{"formula": "monoclinic iron gold antimonide FeAuSb4", "sg": "P2/m, No. 10", "case": "+3% (001) biaxial strain", "xc": "WC", "computed band gap [eV]": 0.00}
{"formula": "VCu7", "sg": "Fm-3m", "xc": "HSE06", "remark": "without LO-TO splitting", "top optical phonon [cm-1]": 271}
{"formula": "trigonal beryllium selenide BeSe", "sg": "P-3m1, No. 164", "xc": "HSE06+D3", "computed smallest direct gap [eV]": 5.242, "hole mass (harmonic mean over directions) [m_e]": 0.457, "observed": "BeSe (zincblende, F-43m): smallest direct gap 5.5 eV (direct gap at zone centre)"}
{"formula": "monoclinic ordered Ag2Sn0.5Si0.5STe2", "sg": "Cm, No. 8", "case": "uniaxial strain ∥ [010]: +1.2%", "xc": "PBEsol", "volume [Å³/atom]": 27.4}
{"formula": "monoclinic Fe-Co-Ni-Pd compound Fe5Co3NiPd", "sg": "Cm, No. 8", "case": "uniaxial strain ∥ [010]: +1.5%", "xc": "PBEsol", "longest distance from Pd to its first shell of neighbours [Å]": 2.870, "mean transverse strain [%]": -0.481}
{"formula": "rhombohedral sodium bismuth chloride NaBiCl6", "sg": "R-3m, No. 166", "xc": "WC", "volume [Å³/atom]": 32.1}
{"formula": "tetragonal yttrium aluminum sulfide Y4AlS3", "sg": "I4/mmm, No. 139", "xc": "PBEsol", "remark": "without LO-TO splitting", "top optical phonon [cm-1]": 339}
{"formula": "rhombohedral ordered Mg0.5Cd0.5CN2", "sg": "R-3m, No. 166", "xc": "WC", "mean electron mass [m_e]": 0.87}
{"formula": "tetragonal Mg-Zr-Ag compound Mg4ZrAg5", "sg": "P4/mmm, No. 123", "case": "(110) plane strained biaxially by +1%, remaining dimensions unchanged", "xc": "r²SCAN+rVV10", "computed band gap [eV]": 0.00}
{"formula": "trigonal ordered HfS1.5Se0.25Te0.25", "sg": "P3m1, No. 156", "xc": "LDA", "density of states within about 0.4 eV of the Fermi level [states/eV per atom]": 0.199}
{"formula": "tetragonal ordered Mg0.25Cd0.75Te", "sg": "I-42m, No. 121", "case": "-1.5% (110) biaxial strain", "xc": "HSE06", "lattice constant a [Å]": 6.531, "lattice constant c [Å]": 12.88, "density [g/cm³]": 5.272, "mean distance to the nearest neighbour [Å]": 2.794, "shortest distance from Cd to its first shell of neighbours [Å]": 2.822, "longest distance from Cd to its first shell of neighbours [Å]": 2.834}
{"formula": "orthorhombic hafnium iron nickel silicide HfFeNiSi2", "sg": "Cccm, No. 66", "xc": "LDA", "density of states within about 0.2 eV of the Fermi level [states/eV per atom]": 0.558}
{"formula": "orthorhombic magnesium cadmium telluride MgCd5Te6", "sg": "C222, No. 21", "xc": "LDA", "hole mass (harmonic mean over directions) [m_e]": 0.167}
{"formula": "rhombohedral ZnCN2", "sg": "R-3m, No. 166", "xc": "r2SCAN", "remark": "doubtful", "hole mass (harmonic mean over directions) [m_e]": 0.874}
{"formula": "Hg2Zn5S7", "sg": "I-4m2", "case": "-1% biaxial strain in the (001) plane", "xc": "Stillinger-Weber (force field)", "volume [Å³/atom]": 21.1}
{"formula": "wolframite InTaO4", "sg": "P2/c, No. 13", "xc": "AM05", "computed band gap [eV]": 3.45}